Computed values

DFT-LDA predicts that Li substituting for Ga (3-fold site) in MoGa3 [P42/mnm] (1 in 24) has a theoretical energy of the lowest unoccupied state relative to the highest occupied state of 0.000 eV.
DFT-LDA predicts that neutral Sn on the Se site (Sn_{Se}) (site 4 of 4) in Pb5 Se7 Sn2 [Immm, orthorhombic] (28 atoms/cell) has a theoretical energy of the lowest unoccupied state relative to the highest occupied state of 0.000 eV.
WC predicts that Ta replacing Pd (Ta_{Pd}) in Pd1 Se2 [Pa-3, cubic] (site fraction 1/8) has a theoretical energy of the lowest unoccupied state relative to the highest occupied state of 0.000 eV.
MS-B86bl gives a neutral F self-interstitial (F_{i}) in Ag3 F12 Sb1 [P-1, triclinic] (32 atoms/cell) a theoretical energy of the lowest unoccupied state relative to the highest occupied state of 0.000 eV.
HSE predicts that Ga substituting for Cd in Pb5CdS6 [P-3m1] (1 in 4) has a theoretical energy of the lowest unoccupied state relative to the highest occupied state of 0.000 eV.
HSE predicts that O replacing Cl (O_{Cl}) (site 1 of 2) in Au1 Cl2 Cs4 H1 [P2/m, monoclinic] (site fraction 1/8) has a theoretical energy of the lowest unoccupied state relative to the highest occupied state of 1.883 eV, a net spin magnetic moment per cell of 1 μ_B and a maximum spin magnetic moment on a single atom of 0.958 μ_B.
GGA-PBEsol predicts that Ga16P2GeAs11Sb2 [P1] has a theoretical energy of the lowest unoccupied state relative to the highest occupied state of 0.000 eV.
HSE predicts that Mo replacing Ta (Mo_{Ta}) in Bi2 Na1 O6 Ta1 [R3, rhombohedral] (site fraction 1/4) has a theoretical energy of the lowest unoccupied state relative to the highest occupied state of 2.463 eV and a net spin magnetic moment per cell of 1 μ_B.